Simulation summary

Er2YbS4 (Pnma) / r2SCAN meta-GGA / μ_Yb (excl. Er 4f moments) 0.07 μB